First-principles data

Formula & Space group & System & Functional & Remark & Result \\
\hline
amorphous mixed oxide of indium, gallium and zinc in the atomic proportions 2:1:3 & - & O atom (bonded to 1 In, 1 Ga and 1 Zn; 3.51 Å from the defect) at interstitial H (charge -1; as a hydroxyl; nearest metals Zn at 2.5 Å, In at 2.7 Å, Zn at 2.7 Å, Zn at 2.8 Å and In at 3.1 Å) & HSE06 on r2SCAN geometries & such values missed their lab check; a learned potential made the glass; metals trap two of the electrons, and in HSE06 such forms are almost never as stable as charge +1; includes a lasting rearrangement of the glass & nuclear quadrupole coupling constant C_Q of ¹⁷O 5.24 MHz \\
gas-phase ligand exchange TiCpCl3 + SiH3N(CH3)2 → Ti(N(CH3)2)CpCl2 + SiH3Cl & - & - & transition-state theory with Eckart tunneling on PBE0-D3(BJ)//ωB97X-D3(BJ) & not checked against measurements & log₁₀[k$_∞$(100 °C)/(cm³ molec⁻¹ s⁻¹)] -25.9; log₁₀[k$_∞$(200 °C)/(cm³ molec⁻¹ s⁻¹)] -24.0; log₁₀[k$_∞$(300 °C)/(cm³ molec⁻¹ s⁻¹)] -22.8; log₁₀[k$_∞$(400 °C)/(cm³ molec⁻¹ s⁻¹)] -21.9 \\
substrate-free (01$\bar{1}$1) slab of 6 cation planes cut from hexagonal La$_2$O$_3$ (space group P-3m1) & - & planes indexed in a 3.9 × 3.9 × 6.1 Å lattice, strained by +2% along both in-plane axes, bare surfaces & LDA on r2SCAN+rVV10 geometries & not checked against measurements & specific surface energy (mean of both faces, relative to the equally strained crystal) 0.9 J m⁻²; energy relative to the bulk hexagonal (P-3m1) phase without strain 290.4 meV per cation; energy of the equally strained crystal that it was cut from relative to the bulk hexagonal (P-3m1) phase without strain 26.7 meV per cation; unsigned vacuum potential jump ΔV$_{vac}$ between opposite faces 0.00 eV \\
unmodified rhodium (111) & - & ordered monolayer of the thiol C11H25NS (R-SH → RS* + ½ H2, R = 11-aminoundecyl), 4.02 × 10¹⁴ molecules/cm², 1 per cell & r2SCAN+rVV10 on rev-vdW-DF2 geometries & this kind of calculation missed its lab check; such changes were mostly too negative & coating-induced work function change -2.51 eV \\
Zr-site W in amorphous Cu$_{50}$Zr$_{50}$ & - & averaged over sites & r2SCAN meta-GGA & a learned potential made the glass & net Bader charge of W -0.76 e; V$_B$(W) 23.0 Å3; local magnetic moment of W 0 Bohr magnetons; nearest-neighbor distance of W 2.73 angstrom \\
amorphous InGaZnO4 of low density (5.24 g/cm³) & - & Zn atom (with a share of the trapped electrons; neighbours O at 2.05, 2.05 and 2.08 Å; nearest metal Ga at 2.59 Å; 1.52 Å from the defect) at an O vacancy with one H 2.4 Å away (charge -1; as H on metal; the missing O was bonded to 1 Ga and 2 Zn; the metals nearest to the vacant site are Zn at 1.5 Å, Ga at 1.6 Å, Zn at 1.6 Å, Zn at 3.5 Å and Ga at 3.6 Å) & r2SCAN meta-GGA & such values missed their lab check; a learned potential made the glass; metals trap two of the electrons, and in HSE06 such forms are almost never as stable as charge +1 & ⁶⁷Zn NQCC (C_Q) -17.1 MHz; quadrupole asymmetry parameter η 0.20 \\
fluorinated wurtzite ZnO(10-10), with 11.9 F per nm² & - & C atom (bonded to 3 H and C; one of 2 alike) of intact adsorbed acetylacetone (enol), coverage 0.75 per nm² & PBEsol ΔSCF on r2SCAN+rVV10 geometries & its lab check passed, but had no case like this; the surface is metastable, as it has a lower form; at best metastable, as a reacted form is lower; a bond of the surface opens & C 1s binding energy (referenced to the vacuum level of the adsorbate-free surface, calibrated to one measured line) 291.33 eV \\
solid Al2Ni(acac)4(OiPr)4 & - & molecular crystal, space group Ccce, 2 formula units per primitive cell & PBE0-D4//rev-vdW-DF2 & the same calculation in rev-vdW-DF2 missed its lab check on differences between like compounds; melting and decomposition are ignored; this method overstates metal-organics' vapor pressures, on average over tenfold; a very soft mode may overstate the entropy and pressure & base-10 logarithm of the vapor pressure in Pa at 25 °C -6.4; base-10 logarithm of the vapor pressure in Pa at 200 °C 3.9; base-10 logarithm of the vapor pressure in Pa at 250 °C 5.6; base-10 logarithm of the vapor pressure in Pa at 300 °C 6.9; sublimation temperature at 1 Torr vapor pressure 429 K \\
extra F atom at an interstitial site near the amorphous Al$_2$O$_3$/amorphous InGaZn$_4$O$_7$ interface & - & site in a-Al$_2$O$_3$ at 5.3 Å from interface no. 1, coordinated by 2 Al in the +1 state and by 1 Al in the -1 state & HSE06 hybrid DFT & one site in one model; this method missed its lab check & a$_{iso}$ (17O, atom with the most spin, q = 0) -42.2 MHz \\
RuTi & Pm-3m & Sb on Ru's site, rich limits set by the pure elements or spontaneous vacancies, ignoring other compounds & r2SCAN meta-GGA & not checked against measurements & heat of solution of bulk antimony at the Ru-rich limit 2.42 eV; heat of solution of bulk antimony at the Ti-rich limit 0.73 eV \\
monolayer In$_2$S$_2$Se in the α-In$_2$Se$_3$ structure with atomic sequence S–In–S–In–Se from bottom to top & - & uniform switching at fixed lattice from fourfold-below, sixfold-above, s = path length summed over all atoms, polar form having its fourfold metal below & r2SCAN+rVV10 & not checked against measurements & height of the central anion above the average metal height at s = 2.72 Å -0.06 angstrom; height of the central anion above the average metal height at s = 3.11 Å -0.15 angstrom; height of the central anion above the average metal height at s = 3.5 Å -0.24 angstrom; height of the central anion above the average metal height at s = 3.76 Å -0.28 angstrom; height of the central anion above the average metal height at s = 4.14 Å -0.34 angstrom; height of the central anion above the average metal height at s = 4.51 Å -0.37 angstrom \\
a single Mn adatom on bare RuO2(110) & - & unreacted with the surface & DFT (PBEsol) & the same calculation in r2SCAN+rVV10 missed its lab check; the slab's magnetism may be an artefact & adsorption energy relative to the isolated gas-phase atom (positive = exothermic) 3.97 eV \\
platinum dialuminide (PtAl$_2$) & Fm$\bar{3}$m & vacancy-mediated migration of Na, Al sublattice, paired with V_Al, rich limits at the elemental references or the onset of spontaneous vacancy formation, other compounds not considered & optB86b-vdW on r2SCAN geometries & the same calculation in r2SCAN missed its lab check; diffusion in real samples may be far faster & Pt-rich activation energy for diffusion via equilibrium vacancies 1.61 eV; Al-rich activation energy for diffusion via equilibrium vacancies 2.93 eV \\
gas-phase ligand exchange between Sn(C$_2$H$_5$)Cl and Zn(C$_2$H$_5$)$_2$ to form Sn(C$_2$H$_5$)$_2$ and Zn(C$_2$H$_5$)Cl & - & - & CCSD(T)//ωB97X-D3(BJ) & not checked against measurements & molar reaction enthalpy Δ$_r$H at T = 298 K -4.3 kJ mol⁻¹ \\
bare (100) face of TiN & - & N atom (in NH2; bonded to 2 H, and to Ti of the surface) of the adsorbed product of the step NH3 → NH2* + H* (NH3 dissociates at a bond to H), θ = 0.86 nm⁻² & r2SCAN on r2SCAN+rVV10 geometries & the program warned about the relaxation's electronic state; the product may have lower forms & ground-state QTAIM charge of N -1.32 e; final-state partial charge on N from Bader analysis, including the charge of the core hole -1.28 e; screening electrons gained by the adsorbate with the core hole (Bader count, which overstates charge transfer) 0.46 \\
non-crystalline Na$_2$Si$_2$O$_5$ & - & reaction Na-O + NH3 → Na-NH2 + H-O of one molecule with one Na-O bond, single typical site, bond length 2.24 Å, first shell of target Na: 5 O, of leaving O: 1 Si and 3 Na, angles to the bond at O: 86°, 116°, 120° & PBE0-D3(BJ) on r2SCAN+rVV10 geometries & not checked against measurements; a learned potential made the glass; other bonds change too; the search is unsure in glasses with a metal; includes a lasting rearrangement of the glass & E(pre-reaction complex) − E(empty glass) − E(free molecule) 0.07 eV \\